amorphous HfO2 with 6.7 OH per nm², functionalized through O-H* + Ru(dmpd)2 → O-Ru(dmpd)* + Hdmpd, dmpd = dimethylpentadienyl, reaction Ru(dmpd)* + H2 → RuH(dmpd)* + H* (with that H on an atom that held the fragment), 1.19 nm² supercell by r2SCAN+rVV10 (remark: one patch of a glass that a learned potential made; the precursor's own reaction is doubtful) → H–O separation at the saddle point for the bond that forms 1.14 Å, Ru–H separation at the saddle point for the bond that forms 1.74 Å, H-H distance at the transition state, for a bond that the reaction breaks 1.16 Å, lower bound on the imaginary frequency of the transition state 487 cm^-1